First-principles data

At the ωB97M-V/SMD//B3LYP-D4 level, the aqueous Zr(OH)<sub>3</sub>-OZr(OH)<sub>3</sub> + HF<sub>2</sub>⁻ reaction (Zr–O cleavage, ZrO<sub>2</sub> cluster model) (pathway with the entering group first bound to the metal, at 1 M etchant with 2 more explicit waters) (remark: this method missed its lab check; includes the metal's uptake of water; the metal may hold too few waters; forms with a further bridge, which can be much lower, were left out) shows an electronic energy of the third intermediate relative to the separated reactants, with the bond whole and a new group other than water on the metal of -221.7 kJ/mol, an electronic energy of the fourth transition structure (breaking of the Zr–O bond) measured from the reactants at infinite separation of -165.5 kJ/mol and an electronic energy of the post-reaction complex with respect to the separated reactants of -175.1 kJ/mol.